First-principles data

Stillinger-Weber (force field) run on Hg2ZnTe3 [C2], +1% biaxial strain in the (001) plane (remark: doubtful: it relaxed to a cell whose proportions differ from the given one's by over 8%) finished: mean biaxial stress (tension positive) = 0.226 GPa
PBEsol run on GeSiC2 [P3m1], +3.6% biaxial strain in the (11-20) plane, other dimensions held finished: mean biaxial stress (tension positive) = 16.55 GPa
PBE run on MgCd [P3m1], +3% biaxial strain in the (0001) plane finished: mean biaxial stress (tension positive) = 1.456 GPa
PBE run on Cd2AsCl [P3m1], +2.4% biaxial strain in the (0001) plane, other dimensions held finished: mean biaxial stress (tension positive) = 1.859 GPa
r2SCAN run on Sc3InGa2N6 [P3m1], -2.4% biaxial strain in the (0001) plane finished: mean biaxial stress (tension positive) = -13.34 GPa
PBEsol run on ordered Hf0.75Zr0.25O2 [Pmm2], +3% biaxial strain in the (010) plane, other dimensions held finished: mean biaxial stress (tension positive) = 10.12 GPa
PBEsol run on m-hafnium oxide, -2.4% biaxial strain in the (001) plane finished: mean biaxial stress (tension positive) = -11.00 GPa
PBE run on SnGeSc4Te8 [C222], +3% biaxial strain in the (001) plane, other dimensions held finished: mean biaxial stress (tension positive) = 2.628 GPa
rev-vdW-DF2 run on PdSeS [Pca2_1], -0.8% biaxial strain in the (001) plane finished: mean biaxial stress (tension positive) = -0.892 GPa
rev-vdW-DF2 run on ordered MoS0.5Te1.5 [P3m1], +2% biaxial strain in the (0001) plane finished: mean biaxial stress (tension positive) = 3.071 GPa
r2SCAN run on Sn5SiGe6 [P31m], +2% biaxial strain in the (0001) plane finished: mean biaxial stress (tension positive) = 2.504 GPa
rigid-ion Morse (force field) run on manganese(II) oxide (MnO) [I-4m2], +1.5% biaxial strain in the (001) plane, other dimensions held finished: mean biaxial stress (tension positive) = 2.915 GPa
PBE run on ordered Cd0.5Hg0.5Se [P-4m2], -4.5% biaxial strain in the (001) plane, other dimensions held finished: mean biaxial stress (tension positive) = -5.191 GPa
PBE run on beta-NaFeO2-type zinc germanium nitride, -2.4% biaxial strain in the (001) plane finished: mean biaxial stress (tension positive) = -9.700 GPa
PBEsol run on AuIn2Sn2 [Aea2], +3% biaxial strain in the (001) plane finished: mean biaxial stress (tension positive) = 0.792 GPa
PBE run on PtCuSn2 [Pnnm], -3% biaxial strain in the (001) plane (remark: doubtful) finished: mean biaxial stress (tension positive) = -5.021 GPa
PBE run on R-niobium pentoxide, +2% biaxial strain in the (001) plane, other dimensions held finished: mean biaxial stress (tension positive) = 7.777 GPa
r2SCAN run on SbNb2AsO10 [Pm], +2.4% biaxial strain in the (001) plane finished: mean biaxial stress (tension positive) = 6.891 GPa
PBEsol run on Sr2HfTiO6 [P4/mmm], +2% biaxial strain in the (001) plane finished: mean biaxial stress (tension positive) = 7.311 GPa
PBEsol run on Cd5Zn2SSe6 [R3m], +4.5% biaxial strain in the (10-10) plane, other dimensions held finished: mean biaxial stress (tension positive) = 4.720 GPa
PBEsol run on ordered Hf0.25Zr0.75O2 [Amm2], +3% biaxial strain in the (010) plane, other dimensions held finished: mean biaxial stress (tension positive) = 9.972 GPa
PBEsol run on ordered Hf0.5Ti0.5O2 [P4/nbm], -1.6% biaxial strain in the (001) plane finished: mean biaxial stress (tension positive) = -7.763 GPa
PBEsol run on ordered Si0.1Ge0.9 [Imm2], -1.5% biaxial strain in the (100) plane, other dimensions held finished: mean biaxial stress (tension positive) = -2.892 GPa
PBE run on ordered W0.5Mo0.5O3 [P4mm], +2.4% biaxial strain in the (001) plane finished: mean biaxial stress (tension positive) = 9.359 GPa
LDA run on ordered Sn0.5Ge0.5Se2 [P2/m], -3% biaxial strain in the (100) plane finished: mean biaxial stress (tension positive) = -3.896 GPa
rVV10 run on AlB3N4 [C2/m], -0.5% biaxial strain in the (001) plane finished: mean biaxial stress (tension positive) = -2.837 GPa
PBE run on Ca2Cu6P5 [I4/mmm], -1% biaxial strain in the (001) plane (remark: doubtful) finished: mean biaxial stress (tension positive) = -1.626 GPa
r2SCAN run on CsSnBrI2 perovskite [P4/mmm], +1.5% biaxial strain in the (001) plane finished: mean biaxial stress (tension positive) = 0.638 GPa
PBE run on PbSn4Se5 [I4/mmm], +2.4% biaxial strain in the (001) plane finished: mean biaxial stress (tension positive) = 2.631 GPa
PET-MAD-S 1.6 (machine-learned potential) run on AuCoAs2 [P-3m1], +3% biaxial strain in the (10-10) plane finished: mean biaxial stress (tension positive) = 3.922 GPa
PBE run on cadmium pyroantimonate (Cd2Sb2O7) [Fd-3m], -3% biaxial strain in the (001) plane finished: mean biaxial stress (tension positive) = -9.234 GPa
PBEsol run on K2Si2O5 [I41/a], +2% biaxial strain in the (110) plane finished: mean biaxial stress (tension positive) = 1.429 GPa